DFT results

Calculations on orthorhombic CuZnPdO4 (Imma) with r2SCAN shifted to the HSE06 gap yield a long-wavelength limit of the optical refractive index n∞ of 2.51, an electronic dielectric constant of 6.28, a n at 589 nm of 2.72, a static electronic birefringence of 0.068, a birefringence Δn at 589 nm of 0.060 and a photon energy hν at the 1 per micron onset of direct absorption of 2.56 eV.

With r2SCAN shifted to the HSE06 gap, we obtain for NiCm6Si2S14 (P3) a long-wavelength limit of the optical refractive index n∞ of 2.54, an electronic dielectric constant of 6.45, a n at 589 nm of 2.67, a static electronic birefringence of 0.027, a birefringence Δn at 589 nm of 0.032 and a constringence of 14.

With r2SCAN shifted to the HSE06 gap, we obtain for La4PtO7 (C2/m) a long-wavelength limit of the optical refractive index n∞ of 2.15, an electronic dielectric constant of 4.62, a n at 589 nm of 2.21, a static electronic birefringence of 0.119, a birefringence Δn at 589 nm of 0.141 and a photon energy hν at the 1 per micron onset of direct absorption of 3.75 eV.

Calculations on hexagonal Cs3V2Br9 (P6_3/mmc) with r2SCAN+U+rVV10 shifted to the HSE06 gap yield a long-wavelength limit of the optical refractive index n∞ of 1.89, an electronic dielectric constant of 3.59, a n at 589 nm of 1.97, a static electronic birefringence of 0.008, a birefringence Δn at 589 nm of 0.013 and a photon energy hν at the 1 per micron onset of direct absorption of 2.53 eV.

Calculations on orthorhombic Cs2BeGeSe4 (Fddd) with r2SCAN+rVV10 shifted to the HSE06 gap yield a long-wavelength limit of the optical refractive index n∞ of 2.09, an electronic dielectric constant of 4.38, a n at 589 nm of 2.18, a static electronic birefringence of 0.149, a birefringence Δn at 589 nm of 0.169 and a constringence of 16.

Calculations on monoclinic ordered Ba0.5Ca0.5Br2 (P2/c) with r2SCAN+rVV10 shifted to the HSE06 gap yield a long-wavelength limit of the optical refractive index n∞ of 1.79, an electronic dielectric constant of 3.20, a n at 589 nm of 1.82, a static electronic birefringence of 0.018, a birefringence Δn at 589 nm of 0.020 and a constringence of 34.

With r2SCAN+U shifted to the HSE06 gap, we obtain for CoTiF6 (R-3) a long-wavelength limit of the optical refractive index n∞ of 1.61, an electronic dielectric constant of 2.60, a n at 589 nm of 1.64, a static electronic birefringence of 0.004, a birefringence Δn at 589 nm of 0.005 and a constringence of 27.

With r2SCAN shifted to the HSE06 gap, we obtain for YOF (P21/c) a long-wavelength limit of the optical refractive index n∞ of 1.73, an electronic dielectric constant of 2.98, a n at 589 nm of 1.74, a static electronic birefringence of 0.062, a birefringence Δn at 589 nm of 0.066 and a constringence of 58. Experiment gives YOF (orthorhombic) a refractive index of 1.76 (at 589 nm).